W substituting for Ti in Hf2Nb2TiC5 [R3m] (1 in 4) was studied in PBEsol+DMFT, where its largest lasting moment of a d shell in the paramagnet equals 0.073 μB and its largest instantaneous moment of a d shell equals 1.650 μB. the calcium scandium copper oxide Ca<sub>2</sub>ScCuO<sub>6</sub> [#225] was studied in PBEsol+DMFT, where its largest lasting moment of a d shell in the paramagnet equals 0.000 μB and its largest instantaneous moment of a d shell equals 0.993 μB. RuAl<sub>5</sub> intermetallic [#140] was studied in PBEsol+DMFT, where its largest lasting moment of a d shell in the paramagnet equals 0.076 μB and its largest instantaneous moment of a d shell equals 1.352 μB. Within PBEsol+DMFT, a platinum atom occupying a nickel lattice site (PtNi) (next to 12 Ni) in Ni<sub>7</sub>Sn intermetallic [#225] (1/28 substitution) is found to have a largest lasting moment of a d shell in the paramagnet of 0.287 μB and a largest instantaneous moment of a d shell of 1.050 μB.